Compound  Symmetry  Theory  Result
BaSrPtAu  P3m1  r2SCAN  field gradient Vzz (Ba) 11.6 ×10²¹ V/m²; field gradient's asymmetry (Ba) 0.00; quadrupole coupling size (Ba) 66.0 MHz; highest NQR line (Ba) 33.0 MHz; field gradient Vzz (Sr) 6.85 ×10²¹ V/m²; field gradient's asymmetry (Sr) 0.00
Ag3BSe4  Pmn21  r2SCAN  field gradient Vzz (B) 0.26 ×10²¹ V/m²; field gradient's asymmetry (B) 0.13; quadrupole coupling size (B) 0.251 MHz; highest NQR line (B) 0.126 MHz